Computed values

We ran rev-vdW-DF2 on the AlH(acac) adsorbate on Mo(110) (acac: acetylacetonate) (remark: some starts fell apart, so it may be short-lived) and found that its longest Al-O bond length within the adsorbate is 1.88 Å, its longest C-O bond length within the adsorbate is 1.41 Å and its Al-H bond length within the adsorbate is 1.59 Å. We ran rev-vdW-DF2 on Al(C₂H₅)(acac) adsorbed on Al/Ir-terminated IrAl(110) (acac: acetylacetonate) and found that its longest Al-O bond length within the adsorbate is 1.88 Å and its longest C-O bond length within the adsorbate is 1.46 Å.